Calculated properties

Within HSE06, KNbSe2 (P63/mmc) is found to have a calculated band-gap energy of 1.20 eV.